Calculations on a Hf atom (bonded to 4 N, and to O of the surface) of intact adsorbed Hf(NMe2)4 on amorphous HfO2 surface with OH at an areal density of 6.7 nm⁻² (surface concentration Γ = 0.84 nm⁻²) with r2SCAN on r2SCAN+rVV10 geometries (remark: one small patch, and a learned potential made the glass; at best metastable, as a reacted form is lower; a bond of the surface opens) yield a ground-state partial charge on Hf from Bader analysis of 2.41 e, a Bader charge on Hf in the core-hole state, including the charge of the hole of 2.43 e and a Bader electron gain ΔN of the adsorbate in response to core ionization (overestimates the transferred charge) of 0.18.